DFT results

Sc5Ga3N8 (Cmm2, #35) | DFT-r2SCAN | volume per atom 11 Å³ per atom
Nb2CoZn (P4/mmm, #123) | DFT-HSE06 (remark: without LO-TO splitting) | highest optical phonon frequency at Γ 252 cm⁻¹
B2Al3As4Sb (Imm2, #44) | LAK | volume per atom 21 Å³ per atom
Sn4Ge2Se3Te3 (P2/m), at 2 GPa | DFT-r2SCAN | lattice parameter along the a axis 7.284 Å | b 4.234 Å | c-axis lattice parameter 10.44 Å | ρ 6.392 g/cm³ | mean distance to the closest neighbouring atom 2.939 Å
AgAlO2 (P63/mmc), +6.75% shear strain between [0001] and [11-20] | HSE06+BSE | RI at 589 nm (incl. excitons) 2.465
Ti2SnSiO8 (Imm2) | SevenNet-0+D3(BJ) (machine-learned potential) | K_0 220 GPa
Ti3S2Te4 (P3m1) | MS-PBEl (remark: doubtful: it includes the strain energy of another functional's geometry) | E_form -0.9 eV per atom
Ag2YGaGeO6 (C2), at 6 GPa | DFT-HSE06 | electron effective mass m* 0.45 m0
Ag8Ni (I4/mmm) | r2SCAN+rVV10 | mean density of states in a window of roughly ±0.2 eV centred on E_F 0.312 states/eV per atom
PdSn4 (Ccce, #68), +1% uniaxial strain along [100] | DFT-PBEsol | total energy per atom referenced to zero strain 0.736 meV per atom | tension-positive uniaxial stress 0.941 GPa
ScPt6Zn (P4/mmm, #123) | DFT-PBEsol | volume per atom 15 Å³ per atom
Ti5Mg3 (Cmmm, #65) | EAM (force field) | K_0 105 GPa